the reaction NH3* → NH2* + H* on Ir(111) precovered with 7.8 CO per nm² (1.03 nm² cell) was studied in rev-vdW-DF2 (remark: the layer rearranges into a higher form than its reference, and a lower one may exist), where its d(N–H) at the transition state for the bond being cleaved equals 1.72 Å, its ν$_{imag}$ of the transition state (magnitude, slab frozen) equals 707 cm-1, its Bader charge on the adsorbate in the transition state (net) equals -0.10 e and its zero-point energy correction to the forward activation energy equals -0.25 eV.